Q: What does r2SCAN give for NbVW<sub>2</sub> intermetallic [Fm-3m, cubic]?
A: The total magnetic moment per atom is 0.00 Bohr magnetons per atom.

Task: estimate the PBE result for CsAlO2 [Fd-3m].
Answer: total magnetic moment per atom 0.00 Bohr magnetons per atom

Task: estimate the PBEsol result for the potassium vanadium molybdenum oxide KVMoO<sub>6</sub> [Cm, monoclinic].
Answer: total magnetic moment per atom 0.00 Bohr magnetons per atom

Q: What does r2SCAN give for sodium orthotantalate [P2/c, monoclinic]?
A: The total magnetic moment per atom is 0.00 Bohr magnetons per atom.

Q: What does r2SCAN+rVV10 give for TaON [Pca21]?
A: The total magnetic moment per atom is 0.00 Bohr magnetons per atom.

Q: What does HSE06 give for CaPoF<sub>6</sub> [P-1, triclinic]?
A: The total magnetic moment per atom is 0.00 Bohr magnetons per atom.

Task: estimate the rev-vdW-DF2 result for NaGeCl<sub>3</sub> [R3c, rhombohedral].
Answer: total magnetic moment per atom 0.00 Bohr magnetons per atom

Q: What does r2SCAN+rVV10 give for PrB<sub>2</sub>O<sub>4</sub>Cl [P-1, triclinic] (remark: 4f moments left out)?
A: The total magnetic moment per atom is 0.00 Bohr magnetons per atom.

Q: What does r2SCAN give for the lanthanum molybdenum oxide La<sub>2</sub>MoO<sub>6</sub> [P-62m, hexagonal]?
A: The total magnetic moment per atom is 0.00 Bohr magnetons per atom.

Task: estimate the r2SCAN+rVV10 result for iron orthoniobate [C2/m, monoclinic].
Answer: total magnetic moment per atom 0.00 Bohr magnetons per atom

Task: estimate the r2SCAN result for the calcium nickel fluoride CaNiF<sub>6</sub> [R-3, rhombohedral].
Answer: total magnetic moment per atom 0.00 Bohr magnetons per atom

Q: What does r2SCAN+rVV10 give for Rb2Li4O3 [C2/m]?
A: The total magnetic moment per atom is 0.00 Bohr magnetons per atom.

Task: estimate the r2SCAN result for ReTiPb₂O₆ [C2/m, no. 12].
Answer: total magnetic moment per atom 0.00 Bohr magnetons per atom

Task: estimate the r2SCAN+rVV10 result for Rb2BeF4 [Pnma].
Answer: total magnetic moment per atom 0.00 Bohr magnetons per atom

Q: What does r2SCAN give for the potassium cobalt oxide KCo<sub>4</sub>O<sub>8</sub> [I4/m, tetragonal] (remark: the magnetic order is undecided)?
A: The total magnetic moment per atom is 0.00 Bohr magnetons per atom.

Q: What does r2SCAN give for Cs2MnSnTe4 [I-42m]?
A: The total magnetic moment per atom is 0.00 Bohr magnetons per atom.

Q: What does r2SCAN+rVV10 give for zinc blende manganese(II) selenide?
A: The total magnetic moment per atom is 0.00 Bohr magnetons per atom.

Q: What does HSE06 give for ordered Rb<sub>0.2</sub>Li<sub>0.8</sub>Cl [I-4, tetragonal]?
A: The total magnetic moment per atom is 0.00 Bohr magnetons per atom.

Q: What does r2SCAN+rVV10 give for Rb2NiBr6 [Fm-3m]?
A: The total magnetic moment per atom is 0.00 Bohr magnetons per atom.

Task: estimate the HSE06 result for the actinium iron oxide AcFeO<sub>3</sub> [Imma, orthorhombic].
Answer: total magnetic moment per atom 0.00 Bohr magnetons per atom

Q: What does r2SCAN give for the zirconium cobalt lead telluride Zr<sub>2</sub>Co<sub>2</sub>PbTe [I-42d, tetragonal]?
A: The total magnetic moment per atom is 0.00 Bohr magnetons per atom.

Q: What does r2SCAN give for Mg3Zr [Pm-3m]?
A: The total magnetic moment per atom is 0.00 Bohr magnetons per atom.

Task: estimate the r2SCAN result for BaAgSn3 [I4mm].
Answer: total magnetic moment per atom 0.00 Bohr magnetons per atom

Q: What does r2SCAN+U give for nickel dichloride [P6<sub>3</sub>mc, hexagonal] (remark: the magnetic order is undecided)?
A: The total magnetic moment per atom is 0.00 Bohr magnetons per atom.

Task: estimate the PBE result for the yttrium gold germanide YAuGe [P6<sub>3</sub>mc, hexagonal].
Answer: total magnetic moment per atom 0.00 Bohr magnetons per atom

Q: What does r2SCAN+U give for the manganese iron oxide MnFe<sub>2</sub>O<sub>3</sub> [P-4m2, tetragonal]?
A: The total magnetic moment per atom is 0.00 Bohr magnetons per atom.

Task: estimate the r2SCAN+U result for ordered RaW<sub>0.5</sub>Mo<sub>0.5</sub>O<sub>3</sub> [I4/mmm, tetragonal].
Answer: total magnetic moment per atom 0.00 Bohr magnetons per atom

Task: estimate the HSEsol result for NaMgAs [P4/nmm].
Answer: total magnetic moment per atom 0.00 Bohr magnetons per atom

Task: estimate the PBE result for CrOI [Pmmn, orthorhombic].
Answer: total magnetic moment per atom 0.00 Bohr magnetons per atom

Task: estimate the PBEsol result for pyrochlore KOs<sub>2</sub>O<sub>6</sub>.
Answer: total magnetic moment per atom 0.00 Bohr magnetons per atom

Task: estimate the r2SCAN result for the lithium titanium nitride LiTiN<sub>2</sub> [I-42d, tetragonal].
Answer: total magnetic moment per atom 0.25 Bohr magnetons per atom

Q: What does r2SCAN give for Sr2CuRuO6 [R-3]?
A: The total magnetic moment per atom is 0.00 Bohr magnetons per atom.